DFT results

HSE06@PBE run on ordered Si0.5Ge2.5N4 (I-4, #82) finished: computed E_gap = 3.41 eV